First-principles data

Q: What does HSE give for ordered Mg0.25Hg0.25Zn0.5Te0.25Se0.75 [#1]?
A: The K0 is 52 GPa.

Task: estimate the rVV10 result for VTeSe4 [P-1].
Answer: K0 25 GPa

Task: estimate the GGA-PBEsol result for Cu2Si [P-62m].
Answer: K0 157 GPa

Q: What does PET-OMat-S (machine-learned potential) give for Mg2Sc2MnS6 [C2/m]?
A: The K0 is 58 GPa.

Q: What does r²SCAN give for Ba2SrFeO6 [#87] (remark: doubtful: the cell is unstable against strain in DFT)?
A: The K0 is 112 GPa.

Task: estimate the GGA-PBEsol result for VMoF6 [#148].
Answer: K0 26 GPa

Task: estimate the r²SCAN result for Co3In2O8 [#12].
Answer: K0 203 GPa

Task: estimate the PET-OMAD-S (machine-learned potential) result for YScCTe [#186].
Answer: K0 95 GPa

Q: What does SevenNet-l3i5 (machine-learned potential) give for Mg3LuSc2N3O3 [#12]?
A: The K0 is 165 GPa.

Task: estimate the GGA-PBEsol result for Ta3VN4 [#187].
Answer: K0 354 GPa

Task: estimate the PET-OMat-S+D3(BJ) (machine-learned potential) result for Hf2Zr2SnS10 [#12].
Answer: K0 41 GPa

Q: What does r²SCAN give for ordered Hf0.5Ti0.5MoN [#74]?
A: The K0 is 263 GPa.

Task: estimate the r²SCAN result for LaAgGa2 [#63].
Answer: K0 71 GPa

Task: estimate the PET-MAD-S 1.6 (machine-learned potential) result for NaB6C [#38].
Answer: K0 187 GPa

Q: What does GGA-PBEsol give for Mo5Pt4 [#139]?
A: The K0 is 288 GPa.

Task: estimate the GGA-PBEsol result for Co2Ni2InSnSb2 [#25].
Answer: K0 134 GPa

Q: What does LDA give for Ca2YGa6 [P6/mmm]?
A: The K0 is 55 GPa.

Task: estimate the MACE-MPA-0 (machine-learned potential) result for TiVMoCo [F-43m].
Answer: K0 194 GPa

Q: What does PET-OMat-S (machine-learned potential) give for Nb8Ge [#69]?
A: The K0 is 166 GPa.

Task: estimate the rVV10 result for AlPSe3 [#146].
Answer: K0 31 GPa

Q: What does PET-OMat-S (machine-learned potential) give for HfZr5AlAs2 [#38]?
A: The K0 is 115 GPa.

Q: What does MACE-MPA-0 (machine-learned potential) give for YMnAu4 [P4/mmm]?
A: The K0 is 104 GPa.

Task: estimate the r²SCAN result for Au4Cu2Li2Zn [#12].
Answer: K0 104 GPa

Task: estimate the SevenNet-l3i5 (machine-learned potential) result for Ca4Mg [#114].
Answer: K0 16 GPa